DFT results

1. single Cr adatom on a free-standing pristine 1H-WS2 monolayer: rev-vdW-DF2 on r2SCAN+rVV10 geometries (remark: the same calculation in r2SCAN+rVV10 missed its lab check) adsorption energy at the most stable site, relative to the isolated atom (positive = bound) 1.08 eV, transition-state energy relative to the isolated atom, for passage through the sheet 1.69 eV
2. gaseous PtBr4, name: platinum tetrabromide: ωB97X-D3(BJ) (remark: a ground state's spin is unsure) Hirshfeld charge q(Pt) 0.37 e, per-atom Br Hirshfeld charge -0.09 e, Hirshfeld spin population on the Pt atom 0.81, Hirshfeld spin population on each Br atom 0.30
3. zinc-blende AlAs in F-43m, Al on As's site, in its lowest form at each charge: DD-r2SCAN (remark: not checked against measurements) ε(+/0) − E_v 0.84 eV, ∂(ε(+1/0) − E_VBM)/∂P -2 meV/GPa, pressure coefficient of the depth of the (+1/0) charge transition level below the conduction band edge -16 meV/GPa
4. non-polar orthorhombic (Pbcn) HfO2 with Zr on 75% of the cation sites, stress-free, one quasi-random Zr24Hf8O64 cell: PBEsol (remark: not checked against measurements) total energy difference with respect to the polar Pca2_1 polymorph 96.5 meV per formula unit